Task: estimate the r2SCAN on HSE06 geometries result for germanium at the aluminum position paired with the aluminum vacancy (Ge(Al)–V(Al)) in wurtzite aluminum nitride (space group P63mc) (charge 0, spin 1, about C1 symmetry, nucleus: Al with 4 N at 1.87 to 1.90 Å, 3.17 Å from the atom with the most spin).
Answer: aluminum-27 nuclear quadrupole coupling eQV_zz/h 3.85 MHz and N↑ − N↓ in the atom's Voronoi cell -0.002 electrons

Q: What does PBEsol on HSE06 geometries give for iridium at the aluminum position (Ir(Al)) in corundum (alumina) (charge -2, spin 1, about C3 symmetry, nucleus: Al with 6 O at 1.78 to 2.00 Å, 3.63 Å from the atom with the most spin, mean of 3 alike) (remark: this charge is never the stable one)?
A: The aluminum-27 nuclear quadrupole coupling eQV_zz/h is -6.57 MHz and the N↑ − N↓ in the atom's Voronoi cell is 0.003 electrons.